Calculated properties

When Ca₂YN₂ in P3̄m1 is calculated with r²SCAN, the density is 3.21 g/cm³, the energy above competing phases is 143 meV/atom, the cohesive energy is 4.75 eV/atom and the states at Fermi level is 0.23 per eV per atom.
We ran r2SCAN+rVV10 on ordered PbBr₁.₂₅Cl₀.₇₅ in Pm and found that its net magnetic moment is 0.00 μB per atom.
We ran r2SCAN+U on MgV₂Cl₆ in R3 and found that its formation energy is -1.74 eV per atom.
When ScAl₃C₃ in P6₃/mmc is calculated with r²SCAN, the net magnetic moment is 0.00 μB per atom.
When YScCu₂Al in P4₂/mnm is calculated with r²SCAN, the volume is 18.5 Å³ per atom.
When double perovskite Ca₂CrWO₆ is calculated with PBE, the formation energy is -2.50 eV per atom.
When K₂ZrSiO₅ in Pnma is calculated with G₀W₀@r2SCAN, before the exciton, the calculated band gap by G0W0, before the exciton is 6.48 eV.
We ran r²SCAN on Na₂PdH₆ in Fm3̄m and found that its net magnetic moment is 0.00 μB per atom.
When LiCaP in Pnma is calculated with r2SCANh, the calculated band gap is 2.16 eV.
When ScPdPtGa in F4̄3m is calculated with PBE, the formation energy is -0.93 eV per atom.
We ran r2SCAN+U on NaTi₂SbO₆ in P4mm and found that its density is 4.36 g/cm³ and its energy above competing phases is 45 meV/atom.
We ran PBEsol, fully quasi-harmonic on Y₂ScPt₃ in Immm and found that its mean linear thermal expansion at 300 K in the full quasi-harmonic approximation by PBEsol is 10.6 10⁻⁶/K.
Experimentally, AgCuSe (P4/nmm) has a density of 7.91 g/cm³ (tetragonal). When AgCuSe in P4/nmm is calculated with r²SCAN, the density is 7.90 g/cm³, the energy above competing phases is 52 meV/atom, the cohesive energy is 3.20 eV/atom and the states at Fermi level is 0.07 per eV per atom.
We ran r²SCAN on ZrGeAs in P4/nmm and found that its density is 6.98 g/cm³, its energy above competing phases is 73 meV/atom, its cohesive energy is 4.96 eV/atom and its states at Fermi level is 0.30 per eV per atom.
We ran r²SCAN on PtAu₅In₂ in Pmm2 and found that its density is 16.28 g/cm³, its energy above competing phases is 51 meV/atom, its cohesive energy is 3.63 eV/atom and its states at Fermi level is 0.31 per eV per atom.
We ran r²SCAN on NiF₃ in R3̄ and found that its largest atomic moment is 1.57 μB, its magnetisation is 0.27 T and its lead of parallel spins over the best other order is 12 meV per magnetic atom.
When WCoGa₈ in Pm3̄m is calculated with r²SCAN, the shear modulus is 61.9 GPa and the Young's modulus is 155 GPa.
We ran PBE on Co₂(AsO₄)Cl in P2₁/m and found that its largest atomic moment is 2.41 μB, its magnetisation is 0.00 T and its lead of parallel spins over the best other order is -31 meV per magnetic atom.
When LiNi₂B in R3̄m is calculated with r²SCAN, the bulk modulus is 132 GPa.
We ran r2SCAN+rVV10 on AgAl2Cl7 in C2 and found that its calculated band gap is 4.28 eV.
When ScPdAs in F4̄3m is calculated with r²SCAN, the volume is 18.9 Å³ per atom.
When BeF2 (phase not stated) is measured, the formation enthalpy is -1027 kJ/mol (298 K). We ran PBE on BeF2 in I4132 and found that its formation energy is -3.17 eV per atom.
When LiScSe₂ in Cmmm is calculated with r2SCAN+rVV10, the density is 4.28 g/cm³, the energy above competing phases is 16 meV/atom and the cohesive energy is 4.63 eV/atom.
We ran PBE on Cs₂AgAuCl₆ in I4/mmm and found that its calculated band gap is 0.80 eV.